Crystal & Space group & System & Functional & Remark & Result \\
\hline
interstitial O at the asymmetric 70° grain boundary (10 -6 -4 1)/(8 -6 -2 -9) in hcp Ru & - & site ranked 26 of 137 from the most stable by a learned potential, 0.99 solute atoms per nm² & DFT (r2SCAN) & not checked against measurements & segregation energy E$_{seg}$, referenced to the lowest-energy site in bulk Ru (negative means segregation is favorable) -1.96 eV \\
2H-tungsten(IV) selenide & - & $\mathrm{Ge_{Se}}$ center & r2SCAN+rVV10 with HSE06 band edges & - & maximum stable charge state 0.00 e; lowest stable charge state q -2 e \\
WO$_{2}$Br$_{2}$ → WOBr$_{2}$ + O (gas phase) & - & - & PBE0-D3(BJ)//ωB97X-D3(BJ) & not checked against measurements; a ground state's spin is unsure & bond dissociation energy at 0 K 6.87 eV \\
the gas-phase addition MoOF4 + NH3 → Mo(NH2)(OH)F4 & - & - & r2SCAN-D4//ωB97X-D3(BJ) (ωB97X-V for some structures) & not checked against measurements & Δ‡H at 298 K (singlet PES, referenced to separated reactants) 121.2 kJ/mol \\
4H-SiC & P63mc & F on C's site next to a vacancy of Si, 4H polytype, charge +2, spin 3/2, on the hexagonal site of Si and the quasi-cubic site of C, about Cs symmetry & hybrid DFT (HSE06) & a state with opposed spins is lower; not HSE06's ground state & total carbon spin population 2.81 electrons; total fluorine spin population 0.02 electrons; total silicon spin population 0.17 electrons \\
non-crystalline In-Ga oxide of metal composition In:Ga = 1:1 & - & O atom (bonded to 1 In and 2 Ga; 2.69 Å from the defect) at an O vacancy holding one H (charge -1; as H on metal; the missing O was bonded to 3 In and 1 Ga; nearest metals Ga at 1.7 Å, In at 1.8 Å, In at 2.5 Å, Ga at 3.6 Å and Ga at 3.7 Å) & DFT (r2SCAN) & such values missed their lab check; a learned potential made the glass; metals trap two of the electrons, and in HSE06 such forms are almost never as stable as charge +1 & C_Q (e²qQ/h) of ¹⁷O 4.03 MHz; η$_{Q}$ 0.27 \\
hydroxylated α-Al2O3(0001), with 5.1 terminal OH and 5.1 bridging OH per nm² & - & surface Al atom (bonded to 4 O; 1.7 Å below the surface's top heavy atom; one of 7 alike) & r2SCAN on r2SCAN+rVV10 geometries & - & ground-state partial charge on Al from Bader analysis 2.48 e; net Bader charge of the core-ionized aluminum atom, core-hole charge included 2.97 e \\
substitutional N at the O site in low-density amorphous InGaZnO$_{4}$ (ρ = 5.53 g/cm³) & - & O site originally coordinated by Ga (1.87 Å) and three In (2.11, 2.24 and 2.42 Å) & DFT (r2SCAN) & a learned potential made the glass; not checked against measurements, and a related check on crystals missed; a single hole may be bound too weakly; one site in one model & (0/-) charge transition level below the CBM 0.69 eV; (0/-) charge transition level above the VBM 0.56 eV \\
amorphous InGaZnO_x (In/Ga/Zn molar ratio 1/3/6) & - & O atom (neighbours Ga at 1.86 Å (which has 3 O), Ga at 1.90 Å (4 O), Zn at 2.15 Å (5 O), Zn at 2.22 Å (4 O); 2.67 Å from the defect) at an O vacancy (charge +1; the missing O was bonded to 1 In, 1 Ga and 2 Zn; nearest metals Ga at 1.9 Å, Zn at 2.0 Å, Zn at 2.3 Å, In at 2.8 Å and Ga at 3.5 Å) & LAK on r2SCAN geometries & a learned potential made the glass; this form is never the stable one in HSE06 & s-orbital spin population in the atom's PAW sphere 0.008 electrons; n$_{p}$↑ − n$_{p}$↓ within the atomic PAW sphere 0.076 electrons \\
reaction of H$_{3}$O⁺(aq) with the Ta$_{2}$O$_{5}$ model cluster TaO(OH)$_{2}$-OTaO(OH)$_{2}$ that hydrolyzes the Ta–O bond & - & 3 additional explicit water molecules, 1 M etchant, hydrolysis & PBE0-D3(BJ)/SMD//B3LYP-D4 & this method missed its lab check; the change with temperature is unreliable; the metal has fewer neighbors than in many solids, so may react far more easily than its film; the metal may hold too few waters; ωB97M-V's barriers on metals are below measured ones; forms with a further bridge, which can be much lower, were left out & lg(k/s⁻¹) per bond from Eyring theory at 80 °C and c(etchant) = 1 mol/L 2.1; lg(k/s⁻¹) per bond from Eyring theory at 160 °C and c(etchant) = 1 mol/L 4.0 \\
m-hafnium dioxide & - & $\mathrm{H_{i}}$–$\mathrm{H_{i}}$ center, M$_{tot}$ = 1 μ_B at q = +1, M$_{tot}$ = 0 μ_B at q = 0, metastable state at q = +1 & DD-r2SCAN & one charge is never the lowest (negative U); the host also self-traps holes; such values missed their lab check & vertical valence-band-to-defect transition energy, initial charge +1 6.51 eV \\
Na + Te system (two neutral atoms in free space) & - & lowest electronic state found, relative to the separated-atom limit & scalar-relativistic r2SCAN & not checked against measurements & interatomic potential energy U(r) at r = 0.7 Å 396.7 eV; interatomic potential energy U(r) at r = 0.8 Å 251.0 eV; interatomic potential energy U(r) at r = 0.9 Å 156.4 eV; interatomic potential energy U(r) at r = 1 Å 98.24 eV; interatomic potential energy U(r) at r = 1.1 Å 63.02 eV; interatomic potential energy U(r) at r = 1.2 Å 41.48 eV \\
dissociative electron attachment to gas-phase SnF$_{3}$(OH) producing SnF$_{3}$⁻ and OH & - & - & B2GP-PLYP-D3(BJ)//ωB97X-D3(BJ) & not checked against measurements & thermodynamic energy threshold E$_{thr}$ at 0 K -0.57 eV \\
fivefold-coordinated site on the α-AlF$_{3}$ (01$\bar{1}$2) surface & - & ligand transfer F* + TiCl4 → Cl* + TiFCl3, which hands Cl to a top Al atom (originally bonded to 5 F), surface area of 1.92 nm² per cell & ωB97M-V//r2SCAN+rVV10 & not checked against measurements & adsorption energy of the unreacted molecule (negative = exothermic) -1.55 eV; reaction energy from the separated reactants to the adsorbed products, before desorption -0.49 eV \\
Si$_{0.5}$Ge$_{0.5}$(100)-2×1 surface with one chlorine atom bonded to each end of every dimer & - & B2H6 adsorbed, A = 1.22 nm² per cell & optB88-vdW//r2SCAN+rVV10 & not checked against measurements; one random arrangement of the alloy & molecular ΔE$_{ads}$ (negative for binding) -0.25 eV \\
Fe (single atom) / free-standing 1L h-BN with tetravacancy (1 B + 3 adjacent atoms missing) & - & - & r2SCAN+rVV10 & this method missed its lab check & binding energy at the most stable site, relative to the free atom (positive = bound) 2.78 eV; most favourable site energy per Fe atom relative to bulk Fe 2.10 eV; lowest-energy-site energy with respect to an adatom on the pristine monolayer -2.39 eV \\
*MoOCl$_{4}$ + *SiH$_{3}$ → *MoOCl$_{3}$ + *SiH$_{3}$Cl on Si-terminated tetragonal-phase MoSi$_{2}$(112) & - & - & harmonic transition-state theory on RPBE//rev-vdW-DF2 & the path may rise further; only an estimate, as no saddle converged & common logarithm of the rate constant of the back reaction in s⁻¹ per site, at 300 °C and unit coverages 6.5 \\
bare TiN(100) & - & surface Ti atom (bonded to 5 N, and to O of the adsorbate; 0.1 Å below the adsorbate-free surface's top heavy atom) beside intact adsorbed MeOH, coverage 0.86 per nm² & r2SCAN ΔSCF on r2SCAN+rVV10 geometries & its lab check passed, but had no case like this & XPS chemical shift of Ti 2p3/2 from the substrate component 0.16 eV; initial-state component of the Ti 2p3/2 binding energy shift with respect to the substrate line 0.25 eV; Ti 2p3/2 XPS shift due to final-state effects, measured from the substrate's own peak -0.09 eV \\
non-crystalline In-Ga oxide of metal composition In:Ga = 3:1 & - & O atom (bonded to 3 In; 3.03 Å from the defect) at interstitial H (charge -1; as a hydroxyl; nearest metals In at 2.7 Å, In at 2.7 Å, In at 2.7 Å, In at 2.8 Å and In at 2.9 Å) & HSE06 on r2SCAN geometries & such values missed their lab check; a learned potential made the glass; it may ionize in a larger cell; metals trap two of the electrons, and in HSE06 such forms are almost never as stable as charge +1 & C_Q (e²qQ/h) of ¹⁷O -2.67 MHz \\
Al + Ba system (two neutral atoms in free space) & - & lowest electronic state found, relative to the separated-atom limit & scalar-relativistic LDA & not checked against measurements & interatomic potential energy U(r) at r = 2 Å 3.395 eV; interatomic potential energy U(r) at r = 2.2 Å 1.223 eV; interatomic potential energy U(r) at r = 2.4 Å 0.010 eV; interatomic potential energy U(r) at r = 2.6 Å -0.778 eV \\
Mg-substituted polar orthorhombic Hf$_{0.5}$Zr$_{0.5}$O$_{2}$ with Mg on 3.12% of cation sites and 1.56% of the O sites vacant to compensate it & - & (111) film, +3% biaxial strain, Zr$_{16}$Hf$_{15}$MgO$_{63}$ SQS cell, homogeneous polarization switching via Pbcm with O crossing the cation planes & r2SCAN+rVV10 & - & V$_{TS}$ per cation 34.14 Å^3; calculated band gap E$_{g}$ (at the transition state) 4.00 eV \\
reaction Mo(PhEt)* → Mo* + PhEt* on Mo(111) & - & PhEt: ethylbenzene & rev-vdW-DF2 & this method missed its lab check; no saddle, as the path falls straight to the products & barrier along the proposed path, relative to the adsorbed reactant 0.66 eV \\
hydroxylated α-quartz SiO$_{2}$(0001) surface with a geminal silanol density of 9.7 OH/nm² & - & etch step (*O)2Si(OH)2 + HF(g) + H2O(g) → (*O)2SiF(OH) + H2O(g) + H2O(g) (HF replacing OH, with H2O as the proton's relay), surface area of 1.44 nm² per cell & rev-vdW-DF2//r2SCAN+rVV10 & not checked against measurements & total co-adsorption energy of the two molecules in the initial state, negative for binding -1.00 eV; ΔE (separated reactants → separated products) -0.07 eV; reaction energy from the separated reactants to the adsorbed products, before desorption -1.13 eV; energy change on desorption of both gaseous products 1.06 eV \\
N DB with three Ga back bonds near the Si$_{3}$N$_{4}$/GaN interfaces on the polar faces & - & N-face GaN(000$\bar{1}$)/Si$_{3}$N$_{4}$, interface no. 2, 1.0 Å on the GaN side & HISS & one site in one model; a metastable level in HSE06; the defect moves or rebonds away from this site; a nearby site is lower; a lower state of another sort isn't counted; the same calculation in HSE06 failed its lab check on Si and SiC & ε(+1/0) − E$_{VBM}$, GaN 2.07 eV; ε(0/-1) − E$_{VBM}$, GaN 1.29 eV \\
the gas-phase reaction Al(NEt2)3 + H2S → Al(NEt2)2(SH) + HNEt2 & - & - & CCSD(T)//PBE0-D3(BJ) & not checked against measurements & reaction enthalpy ΔH$_{r}$ at T = 298 K -31.7 kJ/mol \\
layered hexagonal (held flat) Al0.67Sc0.33N with B on 16.7% of the cation sites & - & clamped to the wurtzite phase's (0001) plane at +1% biaxial strain, one quasi-random Al24Sc16B8N48 cell & r2SCAN+rVV10 & - & N effective coordination number 2.5; mean N bond length 1.736 Å \\
splitting of a free RuCl(NH2) molecule into neutral Ru(NH2) and Cl fragments & - & - & CCSD(T)//ωB97X-D3(BJ) & not checked against measurements & bond dissociation energy at 0 K 4.18 eV \\
F-decorated O vacancy near the interface of amorphous HfO$_{2}$ on amorphous In$_{2}$O$_{3}$ & - & distance from interface 1 into the amorphous In$_{2}$O$_{3}$: 2.4 Å & hybrid DFT (HSE06) & one site in one model; a lower structure may be missing; not checked against measurements & binding energy with respect to atomic F (positive = exothermic binding) at E$_{F}$ = E$_{V}$ of amorphous In$_{2}$O$_{3}$ 2.40 eV; E$_{b}$(F) at E$_{F}$ = midgap of a-In$_{2}$O$_{3}$ (vs. free F atom, E$_{b}$ > 0 means bound) 3.41 eV; dissociation energy for release of a free F atom, E$_{F}$ = E$_{CBM}$ of a-In$_{2}$O$_{3}$ 4.43 eV \\
zircon-type hafnium(IV) silicate & - & $\mathrm{Al_{Si}}$ center, charge 0, spin 1/2, about Cs symmetry, nucleus: Al with 4 O at 1.70 to 1.82 Å, part of the defect, 1.82 Å from the atom with the most spin & r2SCAN on HSE06 geometries & a lower, rearranged state exists; the sign means little, as η is near 1 & quadrupole coupling constant C$_{Q}$(²⁷Al) 12.3 MHz \\
lutetium-doped wurtzite Al$_{0.67}$Sc$_{0.33}$N (8.33% of cation sites) & - & fully relaxed, single Al$_{28}$Sc$_{16}$Lu$_{4}$N$_{48}$ SQS, single domain & DFT-LDA & the same calculation in r2SCAN+rVV10 missed its lab check & piezoelectric strain coefficient d$_{33}$ 47.2 pm/V; piezoelectric strain coefficient d$_{31}$ -17.0 pm/V; piezoelectric strain coefficient d$_{15}$ -2.4 pm/V; d33,f piezo coefficient of a clamped thin film (c-axis direction) 18.19 pm/V \\
gas-phase reaction SiF3(NHEt) → SiF3(NH2) + C2H4 & - & - & ωB97M-V//PBE0-D3(BJ) & not checked against measurements & ΔH‡ (298 K), one step 309.3 kJ/mol; Δ‡G (one step, 298 K, 1 bar) 310 kJ/mol; Δ‡G (one step, 500 K, 1 bar) 310 kJ/mol; Δ‡G (one step, 700 K, 1 bar) 310 kJ/mol \\
interstitial oxygen in amorphous indium gallium zinc oxide (In:Ga:Zn = 2:3:1) & - & charge -1, with O bonded to Ga at 1.90 Å, Zn at 2.11 Å, In at 2.13 Å & DFT (r2SCAN) & a learned potential made the glass & Bader effective charge of that O -1.00 e \\